Computed values

* 4H-carborundum (P6_3mc, no. 186), La-on-Si substitution, 4H polytype, quasi-cubic (k) Si site, neutral, 1 unpaired electron, 1e20 defects/cm³: PBEsol (partly with r2SCAN force constants) + T-matrix and Boltzmann transport (remark: the same calculation in r2SCAN missed its lab check; leaves out scattering by the defect's spin or reorientation; from a small supercell, whose images affect the defect strongly; the force constants are rough; sensitive to a small gap between the defect's levels) mean phonon scattering rate at 2 THz due solely to defect-induced IFC changes 2.7 ns⁻¹, mean phonon scattering rate at 3 THz due solely to defect-induced IFC changes 39 ns⁻¹, mean phonon scattering rate at 4 THz due solely to defect-induced IFC changes 520 ns⁻¹, mean phonon scattering rate at 6 THz due solely to defect-induced IFC changes 140 ns⁻¹, mean phonon scattering rate at 8 THz due solely to defect-induced IFC changes 110 ns⁻¹, mean phonon scattering rate at 12 THz due solely to defect-induced IFC changes 67 ns⁻¹